Calculated properties

HSE06 predicts that Pt at the Si position in alpha-quartz silica (charge 0, spin 1, about C2 symmetry, nucleus: O with 1 Si at 1.62 Å and 1 Pt at 1.87 Å, 1.87 Å from the atom with the most spin, mean of 2 alike) has a PAW-sphere p spin population of the atom of 0.186 electrons.